{"compound": "Rh2CaB2O", "space_group": "I4/mmm, tetragonal", "method": "r2SCAN meta-GGA", "E_form [eV/atom]": -1.25}
{"compound": "AuPt5S8", "space_group": "F-43m, cubic", "method": "r2SCAN meta-GGA", "E_form [eV/atom]": -0.33}